crystal & symmetry & case & theory & volume [Å³ per atom] \\
\hline
ordered Hf$_{0.5}$Zr$_{0.5}$GeO$_{4}$ & P2 & - & GGA-PBE & 12.9 \\
KLiSnN2 & P-4m2, No. 115 & under biaxial strain of +0.5% in the (100) plane & GGA-PBEsol & 17.1 \\
Ge5Si & P-3m1 & - & Tersoff (force field) & 22.2 \\
ScNbO$_{4}$ & P$\bar{4}$m2 & at 15 GPa & GGA-PBEsol & 9.8 \\
MgAl$_{2}$SnO$_{6}$ & P$\bar{3}$m1 & -3% biaxial strain in the (0001) plane & PBE+D3(BJ) & 11.0 \\
KNbSe$_{3}$ & R3m & at 1.5 GPa & r²SCAN & 26.7 \\
CaCdF$_{4}$ & P4/mmm & - & LDA & 12.4 \\
SnGe$_{5}$Se$_{6}$ & Pm & -0.5% biaxial strain in the (001) plane & GGA-PBEsol & 22.6 \\
ordered Ba$_{0.5}$Ca$_{0.5}$TaO$_{3}$ & P4/mmm & at 3 GPa & GGA-PBE & 13.3 \\
Mo2SSe3 & Imm2 & -1% biaxial strain in the (010) plane & rev-vdW-DF2 & 19.5 \\
CoPt$_{2}$Ni & P3m1 & - & PET-OMat-S (machine-learned potential) & 13.6 \\
Ni$_{2}$GeO$_{4}$ & Fd$\bar{3}$m & -1.6% biaxial strain in the (001) plane & PET-OMat-S (machine-learned potential) & 10.1 \\